MoTa7 in P4/mmm (-1% isotropic strain within the (001) plane) was studied in r2SCAN meta-GGA, where its strain perpendicular to the (001) plane equals 1.137 %. Within r2SCAN meta-GGA, RuNb5 in P4/mmm (-2% isotropic strain within the (001) plane) is found to have a strain perpendicular to the (001) plane of 1.887 %. Mg2GeO4 in I-42d (+1.5% isotropic strain within the (001) plane) was studied in HSE06 hybrid DFT, where its strain perpendicular to the (001) plane equals -1.619 %. TiZrGe2O8 in I-4 (+2.4% isotropic strain within the (001) plane) was studied in HSE06 hybrid DFT, where its strain perpendicular to the (001) plane equals -2.237 %. Sn2CoNiSr in P4/nmm (+0.5% isotropic strain within the (001) plane) was studied in r2SCAN meta-GGA, where its strain perpendicular to the (001) plane equals -0.646 %. HfTe in P4/nmm (+1.2% isotropic strain within the (001) plane) was studied in r2SCAN+D3(BJ), where its strain perpendicular to the (001) plane equals -1.149 %. Within r2SCAN meta-GGA, Al3Ni2Cr in P4/mmm (+2% isotropic strain within the (001) plane) (remark: not the ground state) is found to have a strain perpendicular to the (001) plane of -3.117 %. Mn2Au3 in I4/mmm (+3% biaxial strain in the (001) plane) was studied in DFT (PBEsol), where its strain perpendicular to the (001) plane equals -2.822 %. VCo6Ge in P4/mmm (-1.5% biaxial strain in the (001) plane) was studied in DFT (PBEsol), where its strain perpendicular to the (001) plane equals 2.095 %. TiPt5P in P4/mmm (+2% biaxial strain in the (001) plane) was studied in r2SCAN meta-GGA, where its strain perpendicular to the (001) plane equals -2.176 %. USiS in P4/nmm (+0.8% isotropic strain within the (001) plane) was studied in DFT (PBEsol), where its strain perpendicular to the (001) plane equals -0.324 %. TaNbRh6 in P4/mmm (-1.5% biaxial strain in the (001) plane) was studied in r2SCAN meta-GGA, where its strain perpendicular to the (001) plane equals 1.365 %. Within r2SCAN meta-GGA, CuIr3Zr2Si4 in P-4m2 (+1% isotropic strain within the (001) plane) is found to have a strain perpendicular to the (001) plane of -1.508 %. Mn2B in I4/mcm (+3% isotropic strain within the (001) plane) was studied in r2SCAN meta-GGA, where its strain perpendicular to the (001) plane equals -2.131 %. Within DFT (PBEsol), Fe2CuInS4 in I-42m (-0.75% isotropic strain within the (001) plane) is found to have a strain perpendicular to the (001) plane of 1.145 %. Ni2Co2Fe3Mn3 in P4mm (-1.5% isotropic strain within the (001) plane) was studied in DFT (PBEsol) (remark: doubtful), where its strain perpendicular to the (001) plane equals 1.334 %. Within r2SCAN meta-GGA, SrPtGe3 in I4mm (-1.5% biaxial strain in the (001) plane) is found to have a strain perpendicular to the (001) plane of 1.553 %. ordered Ge0.5Si0.5O2 in I41md (-1.5% isotropic strain within the (001) plane) was studied in r2SCAN meta-GGA, where its strain perpendicular to the (001) plane equals 0.882 %. Within r2SCAN meta-GGA, ZnPd3Y2Si4 in P-4m2 (-2% isotropic strain within the (001) plane) is found to have a strain perpendicular to the (001) plane of 3.211 %. Mo4W5Ta in P4/mmm (+3% isotropic strain within the (001) plane) was studied in r2SCAN meta-GGA, where its strain perpendicular to the (001) plane equals -2.183 %. Within r2SCAN meta-GGA, MgPt4PdSb in P4/mmm (+0.75% biaxial strain in the (001) plane) is found to have a strain perpendicular to the (001) plane of -0.891 %. Within r2SCAN meta-GGA, Cr2MoNbN2 in P4mm (-1.5% isotropic strain within the (001) plane) is found to have a strain perpendicular to the (001) plane of 0.845 %. UCuP2 in I4/mmm (+4.5% biaxial strain in the (001) plane) was studied in DFT (PBEsol), where its strain perpendicular to the (001) plane equals -5.745 %. Within DFT (PBEsol), Mn3N2 in I4/mmm (+2% isotropic strain within the (001) plane) (remark: not the ground state) is found to have a strain perpendicular to the (001) plane of -1.295 %. ZnSc2Sb4 in P-4m2 (-0.8% isotropic strain within the (001) plane) was studied in r2SCAN meta-GGA, where its strain perpendicular to the (001) plane equals 1.075 %. Sr3AsClBr2 in P4/mmm (-1% isotropic strain within the (001) plane) was studied in HSE06 hybrid DFT, where its strain perpendicular to the (001) plane equals 0.254 %. CoNbSe2 in P-4m2 (+1.2% isotropic strain within the (001) plane) was studied in rVV10, where its strain perpendicular to the (001) plane equals -1.069 %. Within r2SCAN meta-GGA, Pd3Ag2 in P4/mmm (-1% biaxial strain in the (001) plane) is found to have a strain perpendicular to the (001) plane of 1.404 %. Within DFT (PBEsol), BeZnTe2 in P-4m2 (+1.5% biaxial strain in the (001) plane) is found to have a strain perpendicular to the (001) plane of -1.476 %. Within HSE06 hybrid DFT, MgLi2SiS4 in I-4 (+2% isotropic strain within the (001) plane) is found to have a strain perpendicular to the (001) plane of -2.630 %. Within r2SCAN meta-GGA, SnSi4 in I-4m2 (+2% biaxial strain in the (001) plane) is found to have a strain perpendicular to the (001) plane of -1.556 %. CoRuSi in P4/nmm (-1.5% isotropic strain within the (001) plane) was studied in DFT (PBEsol), where its strain perpendicular to the (001) plane equals 1.275 %.